{"compound": "sodium gallium telluride NaGaTe₂", "space_group": "I4̄2d", "method": "PBE", "density [g/cm³]": 4.11, "energy above competing phases [meV/atom]": -3, "cohesive energy [eV/atom]": 2.73}
{"compound": "LiAgFe2Te4", "space_group": "I-42m", "method": "r2SCAN+rVV10", "formation energy [eV/atom]": -0.21}